Computed values

| Compound | System | Theory | Remark | Molar enthalpy of reaction at 298 K [kJ/mol] |
|---|---|---|---|---|
| gas-phase reaction Al(iPr-amd)Cl2 → AlCl2 + iPr-amd | iPr-amd: N,N'-diisopropylacetamidinate | RPBE//PBE0-D3(BJ) | not checked against measurements | 434.2 |